Simulation summary

BaTeS2 (P-421m) by DFT-PBE (remark: doubtful: the cell and its end members may not have kept one structure) => mixing energy relative to BaTe3 and BaS3 in the P-421m structure -58.75 meV/atom